PaAl3 [Pm-3m] | derived from our DFT code (r²SCAN), and from the RPA on the lowest face (on RPBE's orbitals, with r²SCAN's relaxation) | ratio of shear modulus times atomic spacing to surface energy by the RPA 11.9
AlB2-type niobium diboride [P6/mmm] | derived from our DFT code (r²SCAN), and from the RPA on the lowest face (on RPBE's orbitals, with r²SCAN's relaxation) | ratio of shear modulus times atomic spacing to surface energy by the RPA 20.6
Cu2NiSi [P21/m] | derived from our DFT code (r²SCAN), and from the RPA on the lowest face (on RPBE's orbitals, with r²SCAN's relaxation) | ratio of shear modulus times atomic spacing to surface energy by the RPA 7.6
CoAl3 [C2/m] | derived from our DFT code (r²SCAN), and from the RPA on the lowest face (on RPBE's orbitals, with r²SCAN's relaxation) | ratio of shear modulus times atomic spacing to surface energy by the RPA 13.3
Ni4Zn2AlGe [Pmmm] | derived from VASP (r²SCAN), and from the RPA on the lowest face (on RPBE's orbitals, with r²SCAN's relaxation) | ratio of shear modulus times atomic spacing to surface energy by the RPA 7.8
VW [Pm-3m] | derived from our DFT code (r²SCAN), and from the RPA on the lowest face (on RPBE's orbitals, with r²SCAN's relaxation) | ratio of shear modulus times atomic spacing to surface energy by the RPA 4.5